crystal; symmetry; method; result
CsPtSn; P4̄3m; r2SCAN; average volume per atom 39.4 Å³/atom
AlCr3N4; I4/mmm; r2SCAN; magnetic moment 0.00 μB/atom